Calculated properties

tetragonal CsO2 (I4/mmm), +1% biaxial strain in the (001) plane
functional: SevenNet-l3i5 (machine-learned potential)
strain energy E$_s$: 0.645 meV per atom
mean in-plane normal stress in the tension-positive convention: 0.410 GPa